1. cubic Y4IrIn (space group F-43m): r2SCAN meta-GGA Y–Ir nearest-neighbor distance 2.81 Å, NN In–In separation 3.21 Å, Y–In nearest-neighbor distance 3.25 Å
2. orthorhombic ScGa2 (space group Imma): r2SCAN meta-GGA ΔHf -0.6 eV atom⁻¹